Simulation summary

CuNbO3F in P-1 / r2SCAN+U with independent particles and r2SCAN+U's gap, where absorption reaches 1 per μm / photon energy at which absorption reaches 1 per μm 2.36 eV
Sr(IO3)2·H2O in P21/c, gap: own, wavelength: 589, thickness: 500 / r2SCAN with independent particles and r2SCAN0's gap, where absorption reaches 1 per μm / photon energy at which absorption reaches 1 per μm 6.53 eV
CuZn2(AsO4)2 in P-1 / r2SCAN+U with independent particles and r2SCAN+U's gap, where absorption reaches 1 per μm / photon energy at which absorption reaches 1 per μm 2.48 eV
rhombohedral Na4Cu3FeO8 in #166 / r2SCAN+U with independent particles and r2SCAN+U's gap, where absorption reaches 1 per μm (remark: by direct transitions alone, 0.66 eV above the indirect gap) / photon energy at which absorption reaches 1 per μm 1.45 eV